DFT results

orthorhombic TlNi₂Sc₂ (#65) / DFT (r2SCAN) / ρ_calc: 7.79 g/cm^3 / decomposition energy ΔE_d (compound minus competing phases): 4 meV/atom / E_coh per atom: 4.33 eV per atom / electronic density of states at the Fermi level N(E_F): 0.56 per eV per atom